{"compound": "UIr2Si2", "space_group": "I4/mmm", "method": "DFT-PBEsol", "formation energy from the elements [eV/atom]": -0.77}